Simulation summary

defect chalcopyrite In<sub>2</sub>CdSe<sub>4</sub> | PBEsol | stiffness matrix element C33 43.06 GPa | stiffness matrix element C44 22.82 GPa | Hill-averaged Poisson ratio 0.274 | aggregate compressional wave velocity V<sub>P</sub> 2.999 km s⁻¹ | transverse elastic wave velocity in the polycrystal 1.672 km s⁻¹ | elastic Debye temperature θ<sub>D</sub> 182.1 K
Al<sub>4</sub>P<sub>3</sub>N (P-43m) | PET-OMAD-S (machine-learned potential) | mean atomic volume 17.4 Å3/atom